First-principles data

Compound & Space group & Case & Theory & Remark & Result \\
\hline
orthorhombic tritantalum pentanitride & - & As_Ta, site 8f (6 × N, mean bond length 2.09 Å) & HSE06 & this charge state isn't settled & d_min(As–N), q = +4 1.73 angstrom; off-centre displacement of the As atom at charge +4 0.73 angstrom; d_min(As–N), q = +3 1.80 angstrom; off-centre displacement of the As atom at charge +3 0.55 angstrom; d_min(As–N), q = 0 1.80 angstrom; off-centre displacement of the As atom at charge 0 0.18 angstrom \\
ScAl7N8 & Cm & As on N's site, an ordered alloy, on the 2a site with 4 Al neighbours at a mean 1.94 Å & r2SCAN & - & d_min(As–N), q = +6 1.85 angstrom; off-centre displacement of the As atom at charge +6 1.45 angstrom; d_min(As–Al), q = +2 2.33 angstrom; off-centre displacement of the As atom at charge +2 0.15 angstrom; d_min(As–Al), q = +1 2.31 angstrom; off-centre displacement of the As atom at charge +1 0.14 angstrom \\